NiPtBr6 (space group R-3) was studied in DFT (r2SCAN) (remark: not the ground state), where its theoretical density equals 6.112 g/cc, its average nearest-neighbour interatomic distance equals 2.514 Å, its a-axis length equals 6.334 Å, its length of lattice vector c equals 17.20 Å and its average of the 2 shortest interatomic distances from the Br site equals 2.531 Å.
Within DFT (r2SCAN), TaNb2Bi3 (space group I41md) is found to have a theoretical density of 11.99 g/cc, an average nearest-neighbour interatomic distance of 2.871 Å, an a-axis length of 3.829 Å, a length of lattice vector c of 37.55 Å and an average of the 6 shortest interatomic distances from the Bi site of 2.879 Å.
Zr2Nb2VN5 (space group P3m1) was studied in DFT (r2SCAN), where its theoretical density equals 7.420 g/cc, its average nearest-neighbour interatomic distance equals 2.206 Å, its a-axis length equals 2.980 Å, its length of lattice vector c equals 14.23 Å and its average of the 6 shortest interatomic distances from the Zr site equals 2.298 Å.
In experiments on GeO2 (amorphous), the density is 3600 kg/m³. Within DFT (r2SCAN), GeO2 (space group Cc) is found to have a theoretical density of 3.586 g/cc, an average nearest-neighbour interatomic distance of 1.737 Å, an a-axis length of 5.121 Å, a unit-cell edge length b of 8.883 Å, a length of lattice vector c of 8.525 Å and a conventional-cell β of 91.70 °.
Within DFT (r2SCAN), OsGaCl6 (space group R-3m) (remark: not the ground state) is found to have a theoretical density of 2.957 g/cc, an average nearest-neighbour interatomic distance of 2.369 Å, a length of lattice vector c of 6.175 Å and an average of the 14 shortest interatomic distances from the Ga site of 3.589 Å.
Nb4Mo3Ni (space group Pmmm) was studied in DFT (r2SCAN), where its theoretical density equals 9.221 g/cc, its average nearest-neighbour interatomic distance equals 2.721 Å, its a-axis length equals 3.227 Å, its unit-cell edge length b equals 4.497 Å, its length of lattice vector c equals 8.914 Å and its average of the 8 shortest interatomic distances from the Ni site equals 2.746 Å.
ZrMoSi2 (space group Pmc21) was studied in DFT (r2SCAN), where its theoretical density equals 6.396 g/cc, its average nearest-neighbour interatomic distance equals 2.495 Å, its a-axis length equals 3.717 Å, its unit-cell edge length b equals 5.076 Å, its length of lattice vector c equals 6.697 Å and its average of the 7 shortest interatomic distances from the Mo site equals 2.681 Å.
Within DFT (r2SCAN), Zr4AgAl3 (space group Pmmm) is found to have a theoretical density of 5.919 g/cc, an average nearest-neighbour interatomic distance of 2.991 Å, an a-axis length of 4.172 Å, a unit-cell edge length b of 4.314 Å, a length of lattice vector c of 8.631 Å and an average of the 8 shortest interatomic distances from the Zr site of 3.000 Å.
Within DFT (r2SCAN), Mg3O2Se (space group Immm) is found to have a theoretical density of 3.865 g/cc, an average nearest-neighbour interatomic distance of 2.166 Å, an a-axis length of 3.228 Å, a unit-cell edge length b of 4.952 Å, a length of lattice vector c of 9.883 Å and an average of the 6 shortest interatomic distances from the O site of 2.290 Å.
Within DFT (r2SCAN), AuHg2GaS4 (space group I-42m) is found to have a theoretical density of 7.024 g/cc, an average nearest-neighbour interatomic distance of 2.392 Å, an a-axis length of 5.766 Å, a length of lattice vector c of 11.32 Å and an average of the 4 shortest interatomic distances from the Au site of 2.520 Å.
Within DFT (r2SCAN), MoRu2RhAl2 (space group P4mm) is found to have a theoretical density of 9.209 g/cc, an average nearest-neighbour interatomic distance of 2.581 Å, an a-axis length of 2.938 Å, a length of lattice vector c of 9.503 Å and an average of the 14 shortest interatomic distances from the Mo site of 2.851 Å.
Measurements on AgGaSe2 (chalcopyrite, I-42d) find a density of 5.84 g/cm³ (X-ray). silver gallium selenide (space group P42/m) was studied in DFT (r2SCAN), where its theoretical density equals 4.459 g/cc, its average nearest-neighbour interatomic distance equals 2.453 Å, its a-axis length equals 6.313 Å and its length of lattice vector c equals 6.271 Å.
RuCuAl6 (space group Cmmm) was studied in DFT (r2SCAN), where its theoretical density equals 4.567 g/cc, its average nearest-neighbour interatomic distance equals 2.608 Å, its a-axis length equals 5.461 Å, its unit-cell edge length b equals 15.16 Å, its length of lattice vector c equals 2.867 Å and its average of the 12 shortest interatomic distances from the Ru site equals 2.642 Å.
Within DFT (r2SCAN), ordered Cd0.4Zn0.6Se (space group I-4m2) is found to have a theoretical density of 5.410 g/cc, an average nearest-neighbour interatomic distance of 2.502 Å, an a-axis length of 4.117 Å, a length of lattice vector c of 29.54 Å and an average of the 4 shortest interatomic distances from the Se site of 2.536 Å.
Fe7Pd (space group R-3m) was studied in DFT (r2SCAN), where its theoretical density equals 8.392 g/cc, its average nearest-neighbour interatomic distance equals 2.450 Å, its a-axis length equals 4.119 Å, its length of lattice vector c equals 20.09 Å and its average of the 8 shortest interatomic distances from the Pd site equals 2.550 Å.
Pt3Ge2 (space group P-3m1) was studied in DFT (PBEsol), where its theoretical density equals 14.45 g/cc, its average nearest-neighbour interatomic distance equals 2.515 Å, its a-axis length equals 4.209 Å, its length of lattice vector c equals 5.472 Å and its mean radius of the first coordination shell around the platinum site equals 2.870 Å.
Within DFT (r2SCAN), AlPdAu6 (space group I4/mmm) is found to have a theoretical density of 16.29 g/cc, an average nearest-neighbour interatomic distance of 2.813 Å, an a-axis length of 4.012 Å, a length of lattice vector c of 16.66 Å and an average of the 12 shortest interatomic distances from the Al site of 2.814 Å.
Within hybrid DFT (HSE06), LaAu2InO4 (space group P-3m1) is found to have a theoretical density of 8.596 g/cc, an average nearest-neighbour interatomic distance of 2.090 Å, an a-axis length of 3.623 Å, a length of lattice vector c of 12.09 Å and an average of the 2 shortest interatomic distances from the Au site of 2.015 Å.
Within DFT (r2SCAN), Rb2CaMgAs2 (space group P-4m2) is found to have a theoretical density of 3.358 g/cc, an average nearest-neighbour interatomic distance of 3.112 Å, an a-axis length of 4.862 Å, a length of lattice vector c of 8.059 Å and an average of the 14 shortest interatomic distances from the Rb site of 3.893 Å.
VCu (space group Cmmm) was studied in DFT (r2SCAN), where its theoretical density equals 7.620 g/cc, its average nearest-neighbour interatomic distance equals 2.466 Å, its a-axis length equals 6.213 Å, its unit-cell edge length b equals 6.347 Å, its length of lattice vector c equals 2.531 Å and its average of the 13 shortest interatomic distances from the Cu site equals 2.670 Å.
Within DFT (r2SCAN), Nb2W3Cr4 (space group P-3m1) is found to have a theoretical density of 12.14 g/cc, an average nearest-neighbour interatomic distance of 2.607 Å, an a-axis length of 4.317 Å, a length of lattice vector c of 8.015 Å and an average of the 8 shortest interatomic distances from the Cr site of 2.639 Å.
IrCoSi2 (space group Pmn21) was studied in DFT (r2SCAN), where its theoretical density equals 9.963 g/cc, its average nearest-neighbour interatomic distance equals 2.313 Å, its a-axis length equals 3.051 Å, its unit-cell edge length b equals 5.421 Å, its length of lattice vector c equals 6.195 Å and its average of the 10 shortest interatomic distances from the Co site equals 2.573 Å.
TaNb2Hg6In3 (space group Cmmm) was studied in DFT (r2SCAN), where its theoretical density equals 11.59 g/cc, its average nearest-neighbour interatomic distance equals 2.892 Å, its length of lattice vector c equals 9.479 Å and its average of the 12 shortest interatomic distances from the Hg site equals 3.235 Å.
Li2Pd3Zn (space group P4/mmm) was studied in DFT (r2SCAN), where its theoretical density equals 8.300 g/cc, its average nearest-neighbour interatomic distance equals 2.576 Å, its a-axis length equals 2.988 Å, its length of lattice vector c equals 8.931 Å and its average of the 14 shortest interatomic distances from the Li site equals 2.749 Å.
AuLi3 (space group Pm-3m) was studied in DFT (r2SCAN), where its theoretical density equals 5.848 g/cc, its average nearest-neighbour interatomic distance equals 2.796 Å, its a-axis length equals 3.954 Å and its average of the 12 shortest interatomic distances from the Li site equals 2.796 Å.
Mg3NbSbO8 (space group R3m) was studied in DFT (r2SCAN), where its theoretical density equals 4.446 g/cc, its average nearest-neighbour interatomic distance equals 1.916 Å, its a-axis length equals 6.115 Å, its length of lattice vector c equals 14.38 Å, its average nearest-neighbor distance around Sb (CN = 4) equals 1.889 Å and its average nearest-neighbor distance around Nb (CN = 4) equals 1.857 Å.
ZrV4W (space group F-43m) was studied in DFT (r2SCAN), where its theoretical density equals 8.734 g/cc, its average nearest-neighbour interatomic distance equals 2.666 Å, its a-axis length equals 7.141 Å and its average of the 16 shortest interatomic distances from the Zr site equals 2.993 Å.
Within DFT (r2SCAN), BaSrWAlO6 (space group F-43m) is found to have a theoretical density of 7.338 g/cc, an average nearest-neighbour interatomic distance of 2.108 Å, an a-axis length of 7.837 Å, an average nearest-neighbor distance around Ba (CN = 12) of 2.771 Å and an average nearest-neighbor distance around Sr (CN = 12) of 2.771 Å.
As measured, AlTaO4 (alumotantite, Pbcn) has a density of 7.47 g/cm³. aluminum tantalate (space group I41/a) was studied in DFT (r2SCAN), where its theoretical density equals 7.858 g/cc, its average nearest-neighbour interatomic distance equals 1.817 Å, its a-axis length equals 4.763 Å, its length of lattice vector c equals 10.13 Å and its average of the 8 shortest interatomic distances from the Al site equals 2.212 Å.
Measurements on BeTe (F-43m) find a density of 5.09 g/cm³. Within DFT (r2SCAN), beryllium telluride (space group P42/mnm) is found to have a theoretical density of 4.774 g/cc, an average nearest-neighbour interatomic distance of 2.428 Å, an a-axis length of 6.883 Å, a length of lattice vector c of 4.012 Å and an average of the 4 shortest interatomic distances from the Te site of 2.453 Å.
Ru2CuAl (space group Pmmm) was studied in DFT (r2SCAN), where its theoretical density equals 9.350 g/cc, its average nearest-neighbour interatomic distance equals 2.565 Å, its a-axis length equals 2.968 Å, its unit-cell edge length b equals 2.971 Å, its length of lattice vector c equals 5.895 Å and its average of the 12 shortest interatomic distances from the Ru site equals 2.696 Å.
Within DFT (r2SCAN), BaCaMo2O8 (space group I-4) is found to have a theoretical density of 4.617 g/cc, an average nearest-neighbour interatomic distance of 1.915 Å, an a-axis length of 5.449 Å, a length of lattice vector c of 12.05 Å, an average nearest-neighbor distance around Ca (CN = 8) of 2.553 Å and an average nearest-neighbor distance around Ba (CN = 8) of 2.689 Å.